DFT results

r2SCAN gives PbP2O6 [No. 12] a hole mass (harmonic mean over directions) of 1.959 m_e.
r2SCAN gives YGa3 [Pm-3m] a volume of 19.1 Å³ per atom.
r2SCANh gives ordered Hg0.25Zn0.75S [No. 8] (P = 2 GPa) a theoretical smallest direct gap of 2.302 eV.
PET-OMat-S (machine-learned potential) gives LiAg2SbS4 [I-4] a bulk modulus of 39 GPa.
rev-vdW-DF2 predicts that Ti2NiSi (titanium nickel silicide) [No. 123] (remark: doubtful: it includes the strain energy of another functional's geometry) has a formation energy of -0.54 eV per atom.
LDA predicts that Sn3Pb2Si3 [Amm2] (at 2 GPa) has a volume of 28.3 Å³ per atom.
MACE-MPA-0 (machine-learned potential) predicts that Pt3Pd6TlCd2 intermetallic [No. 12] has a volume of 16.8 Å³ per atom.
r2SCAN predicts that YCuNiGe2 (yttrium copper nickel germanide) [No. 119] has a lattice constant a of 4.042 Å, a lattice constant c of 9.954 Å, a density of 7.279 g/cm³ and a mean distance to the nearest neighbour of 2.522 Å.
PBEsol gives V3Mo3Sb2 [R32] a density of states within about 0.2 eV of the Fermi level of 0.632 states/eV per atom, a shear modulus (Hill average) of 110.5 GPa, a Young's modulus (Hill average) of 283.5 GPa, an elastic constant C11 of 362.1 GPa, an elastic constant C12 of 144.3 GPa and an elastic constant C13 of 149.8 GPa.
HSE06 gives ordered CdS0.8Se0.2 [No. 160] (P = 8 GPa) a theoretical band gap of 1.92 eV.
r2SCAN predicts that HfZrInN (hafnium zirconium indium nitride) [No. 164] has a volume of 17.1 Å³ per atom.
Experimentally, Ni3Sb (δ, Pmmn) has a formation enthalpy of -75.3 kJ/mol. WC predicts that Ni3Sb (nickel antimonide) [No. 194] (remark: doubtful: it includes the strain energy of another functional's geometry) has a formation energy of -0.16 eV per atom.